Calculated properties

crystal	space group	measured	theory	result
SiSe	Pmna	-	HSE06	calculated smallest valence-to-conduction band separation at the same k-point 1.13 eV
Ba3SbBO3	P63/mmc	-	HSE06	calculated smallest valence-to-conduction band separation at the same k-point 2.43 eV
LaF3	P-3c1	band gap = 9.7 eV	r²SCAN	calculated smallest valence-to-conduction band separation at the same k-point 7.06 eV
Tl3TaSe4 (thallium tantalum selenide)	#217	-	HSE06	calculated smallest valence-to-conduction band separation at the same k-point 2.78 eV; calculated band gap including spin-orbit coupling 2.35 eV